{"formula": "tetragonal Sn4AuPd", "sg": "P4/mmm", "xc": "SevenNet-l3i5 (machine-learned potential)", "remark": "without LO-TO splitting", "ω_max(Γ) [cm^-1]": 104}
{"formula": "orthorhombic HgP2", "sg": "Pna21", "xc": "r2SCAN", "remark": "without LO-TO splitting", "ω_max(Γ) [cm^-1]": 463}
{"formula": "tetragonal SnHf3O8", "sg": "I-42m", "xc": "r2SCAN", "remark": "without LO-TO splitting", "ω_max(Γ) [cm^-1]": 728}
{"formula": "cubic IrRuTiMg", "sg": "F-43m", "xc": "PBEsol", "remark": "without LO-TO splitting", "ω_max(Γ) [cm^-1]": 349}